Calculated properties

PBEsol on HSE06 geometries gives C_{Si}-Zn_{Si} in diamond cubic Si in Fd-3m (charge -1, spin 1/2, about Cs symmetry, nucleus: Si with 4 Si at 2.35 to 2.36 Å, 3.88 Å from the atom with the most spin, mean of 2 alike) a local spin population from Voronoi analysis of 0.017 electrons.